First-principles data

Ho2ZnS4 (space group Pnma) by r2SCAN → max. polar LO freq. 368 1/cm
YAgSeS (space group Cmm2) by r2SCAN → Se a-axis RMS displacement at 298 K 0.118 Å, square root of the b-axis mean-square displacement of Se at 298 K 0.084 Å, Se c-axis RMS displacement at 298 K 0.098 Å, S a-axis RMS displacement at 298 K 0.085 Å, square root of the b-axis mean-square displacement of S at 298 K 0.114 Å, S c-axis RMS displacement at 298 K 0.100 Å
Ca2MgBiN (space group P4/mmm), holes by HSE06 + SOC → 600 K Seebeck coefficient when doped to 1e+18 carriers per cubic centimeter 14 uV/K, 600 K Seebeck coefficient when doped to 1e+19 carriers per cubic centimeter 26 uV/K, 600 K Seebeck coefficient when doped to 1e+20 carriers per cubic centimeter 65 uV/K, 600 K Seebeck coefficient when doped to 1e+21 carriers per cubic centimeter 34 uV/K
AgAuIn2O4 (space group P-6m2), electron transport by HSE06 + SOC → (S²σ/τ)_max at T = 300 K 2.6 ×10¹⁰ W/(m K² s), (S²σ/τ)_max at T = 600 K 7.0 ×10¹⁰ W/(m K² s), (S²σ/τ)_max at T = 900 K 12 ×10¹⁰ W/(m K² s)
Ag2CrO2 (space group P-3m1) by r2SCAN → ΔHf -1.33 eV atom⁻¹
Cs2BaThS4 (space group P2/m) by r2SCAN+rVV10 → average vibrational frequency of the cesium atoms 57 1/cm, average vibrational frequency of the barium atoms 95 1/cm, average vibrational frequency of the thorium atoms 98 1/cm, average vibrational frequency of the sulfur atoms 194 1/cm
Ba3Zn5In2O11 (space group F-43m), at 300 kelvin by r2SCAN → frequency ω at which the normalized cumulative κL reaches 50% 43 1/cm, frequency ω at which the normalized cumulative κL reaches 90% 86 1/cm
trigonal Ge2Sb2Te5, Sb 3d core-level photoemission, reference: antimony, in space group 166 by r2SCAN → core-level binding energy referenced to the Fermi level 528.83 eV, shift in binding energy 0.63 eV, initial-state CLS 0.62 eV, relaxation contribution to the binding energy shift 0.00 eV
NaSi (space group C2/c) by r2SCAN + SOC → σ/τ in the direction of maximum conductivity at zero doping and T = 900 K 0.0028 ×10¹⁸ per Ω m s, σ2/τ (undoped, 900 K) 0.0017 ×10¹⁸ per Ω m s, smallest eigenvalue of the σ/τ tensor at zero doping and 900 K 0.00089 ×10¹⁸ per Ω m s
K3Sc3SnS8 (space group R-3m) by r2SCAN → rms vibrational amplitude of potassium along a single axis at T = 0 K 0.062 Å, rms vibrational amplitude of scandium along a single axis at T = 0 K 0.048 Å, rms vibrational amplitude of tin along a single axis at T = 0 K 0.039 Å, rms vibrational amplitude of sulfur along a single axis at T = 0 K 0.052 Å
AgFeS2 (space group I-42d) by r2SCAN → Fe–S nearest-neighbor distance 2.24 Å, Ag–S nearest-neighbor distance 2.54 Å
Ti2Ni2GaBi (space group I-42d) by r2SCAN (remark: signs depend on the cell's orientation) → piezoelectric stress constant (e14) 0.51 C/m², piezoelectric stress constant (e36) 0.61 C/m²
Sr2Cu2TeSF2 (space group P4mm) by r2SCAN → centre of the most intense infrared absorption band 233 1/cm, integrated molar absorption coefficient of the strongest IR band 538 km/mol, total IR intensity 2037 km/mol, max. polar LO freq. 377 1/cm
Cs3Ti2Br9 (space group Cmc2_1) by r2SCAN+U+rVV10 and HSE06 → high-frequency dielectric constant 3.42, ε_ionic 3.54, index of refraction 1.85, refractive index anisotropy (Δn) 0.087, below-gap reflectance 0.089, electronic part of the polarisability (αel) 49.6 Å³ per formula unit
Cu2MgV2O8 (space group P2_1/c) by HSE06 → high-frequency dielectric constant 4.06, index of refraction 2.01, refractive index anisotropy (Δn) 0.086, below-gap reflectance 0.113, electronic part of the polarisability (αel) 18.5 Å³ per formula unit
SrCaCoF6 (space group P-31c) by r2SCAN+U and HSE06 → max. polar LO freq. 486 1/cm
Cu2O (space group Imma), p-type carriers by HSE06 + SOC → 900 K Seebeck coefficient when doped to 1e+18 carriers per cubic centimeter -153 uV/K, 900 K Seebeck coefficient when doped to 1e+19 carriers per cubic centimeter 566 uV/K, 900 K Seebeck coefficient when doped to 1e+20 carriers per cubic centimeter 415 uV/K, 900 K Seebeck coefficient when doped to 1e+21 carriers per cubic centimeter 230 uV/K
FeOCl-type ZrNI by r2SCAN + SOC → intrinsic electron or hole concentration at 900 K 6.4e+15 per cm³
Sc2Hf2O7 (space group C2/m) by r2SCAN → valence-band Fröhlich constant 4.70, hole polaron binding energy 333 meV, average ħω_LO 66 meV
MgSb (space group Pbca) by r2SCAN+rVV10 → mean on-site force constant Φii of Mg 64 N/m, mean on-site force constant Φii of Sb 104 N/m
ScSe2 (space group C2/m) by r2SCAN → wavenumber shift per unit pressure of the highest-lying mode 2.1 cm-1/GPa, mode Grüneisen parameter of the highest-frequency phonon 0.32, lowest Grüneisen parameter among modes from 50 cm-1 upward -0.3, K0 41 GPa
Ge(BF4)2 (space group C2) by r2SCAN and r2SCAN+rVV10 (remark: signs depend on the cell's orientation) → electro-optic tensor element r12 1.54 pm/V, electro-optic tensor element r52 -1.31 pm/V
AuSeO4 (space group P-1) by r2SCAN+rVV10 → high-frequency edge of the phonon DOS 955 1/cm, maximum longitudinal phonon frequency at the Gamma point 955 1/cm
Zn2VO4 (space group C2/m) by r2SCAN+U and HSE06 → centre of the most intense infrared absorption band 286 1/cm, integrated molar absorption coefficient of the strongest IR band 2596 km/mol, total IR intensity 8152 km/mol, max. polar LO freq. 808 1/cm